First-principles data

Within DFT (PBEsol), CsAgO2 (C2/c) is found to have a bulk modulus B of 26 GPa.